First-principles data

Crystal & System & Functional & Remark & Result \\
\hline
Si(OEt)4 adsorbed on bare β-Ga2O3(010) & coverage 0.73 per nm², intact & HSE06-D3//r2SCAN+rVV10 & not checked against measurements; the surface is metastable, as it has a lower form; a bond of the surface opens & adsorbate binding energy E_b (more negative = stronger binding) -3.65 eV \\
1,2,4-triazole adsorbed on Si(100)-(2×1), with one Cl on each dimer atom & coverage 0.85 per nm², intact & ωB97M-V//r2SCAN+rVV10 & not checked against measurements & adsorbate binding energy E_b (more negative = stronger binding) -0.29 eV \\
AlHF2 on the Al-terminated (110) surface of Al3Ta & - & optB88-vdW//rev-vdW-DF2 & the same calculation in rev-vdW-DF2 missed its lab check & adsorption energy ΔE_ads (exothermic negative) -2.10 eV; E_form (ref. Al(s), HF(g), H2(g)) -4.59 eV \\
SiMe3(OMe) adsorbed on dried amorphous SiO2, with strained, exposed Si and 1.4 free OH per nm² & coverage 0.69 per nm², intact & rev-vdW-DF2//r2SCAN+rVV10 & the same calculation in r2SCAN+rVV10 missed its lab check; one small patch, and a learned potential made the glass; the surface is metastable, as it has a lower form & adsorbate binding energy E_b (more negative = stronger binding) -1.38 eV \\